* β phase of the clean AlAs(001)-c(4×4) surface, neutral Zn atom on Al's site, 1.28 nm² simulation cell: r2SCAN+rVV10 (remark: a carrier lies partly on the slab's underside) ⟨d(Zn–host)⟩ for Zn in atomic layer 3 2.46 Å, average Zn bond length to host neighbours, 5th atomic layer 2.45 Å, mean length of the Zn atom's bonds to the host (in the seventh atomic layer) 2.45 Å, mean nearest-neighbour Zn–host distance in the ninth atomic layer 2.45 Å